DFT results

Formula; Symmetry; measured; Method; E_form [eV per atom]
γ-Ag₁₀Te₄Br₃; -; -; r2SCAN; -0.24
RbLu₂O₂F₃; Cmmm, orthorhombic; -; r2SCAN; -3.77
iodargyrite (AgI); -; formation enthalpy = -14.9 kcal/mol (hexagonal); r²SCAN+rVV10; -0.24
intermetallic LuAgPb; F4̄3m, cubic; -; r2SCAN; -0.37
ZrO₂ (zirconium oxide); P4₂/nmc, tetragonal; ZrO2 (baddeleyite, P21/c): formation enthalpy = -1100.6 kJ/mol; r²SCAN+rVV10; -3.78
intermetallic Re₂Pt; P6₃/mmc, hexagonal; -; r2SCAN; -0.11
Zr₅Te₆ (zirconium telluride); Pm, monoclinic; -; r²SCAN+D4; -1.02
Nb2CS MAX phase; P63/mmc; -; r2SCAN; -0.94
NaLaCu₂P₂ (sodium lanthanum copper phosphide); P3̄m1, trigonal; -; r2SCAN; -0.83
intermetallic ZrOs₂; I4/mmm, tetragonal; -; PBE; 0.18
intermetallic Zr₂Ru; I4/mmm, tetragonal; -; r2SCAN; -0.44
KYO₂ (potassium yttrium oxide); Fd3̄m, cubic; -; r2SCAN; -2.97
NaAlSi2P4; I-4; -; r2SCAN; -0.32
Y₂Ti₃WO₁₂ (yttrium titanium tungsten oxide); P2₁/c, monoclinic; -; r2SCAN; -3.34
Y₃H₂Te₃; R3̄m, rhombohedral; -; r²SCAN+rVV10; -1.34
Ba₄OCl₆; P6₃mc, hexagonal; -; r²SCAN+rVV10; -3.05
intermetallic NbNi₂Ir; Pmmn, orthorhombic; -; r2SCAN; -0.41
ScHf₂Si₂ (scandium hafnium silicide); P4/mbm, tetragonal; -; r2SCAN; -0.78
ThRhH₃ (thorium rhodium hydride); Pm3̄m, cubic; -; r2SCAN; -0.46
KBaIrH₆ (potassium barium iridium hydride); F4̄3m, cubic; -; r2SCAN; -0.65
Li₃Mg₄TaO₈ (lithium magnesium tantalum oxide); Cm, monoclinic; -; r2SCAN; -2.81
intermetallic TiCuGa; P6₃/mmc, hexagonal; -; r²SCAN+rVV10; -0.39
intermetallic Ni₂TlIn₂; P3̄m1, trigonal; -; r2SCAN; -0.05
NaYCu₂O₄ (sodium yttrium copper oxide); P4/mmm, tetragonal; -; PBEsol; -1.73
Li₃AuSe₂ (lithium gold selenide); Ibam, orthorhombic; -; HSE06; -1.07
MgRh₂O₄ (magnesium rhodium oxide); P2/m, monoclinic; -; r2SCAN; -1.37
Hg₂CdSbF₆; P3̄1m, trigonal; -; r²SCAN+rVV10; -1.88
intermetallic NaPdCd₂; Fm3̄m, cubic; -; r2SCAN; -0.24
Ge2SiTe3; P3m1; -; r2SCAN; 0.07
PdScO₂ (palladium scandium oxide); P6₃/mmc, hexagonal; -; r²SCAN+rVV10; -2.47
KAuS₂ (potassium gold sulfide); P4/mbm, tetragonal; -; r²SCAN+rVV10; -0.69
Cu2ZnSiSe4; I-4; -; HSE06; -0.56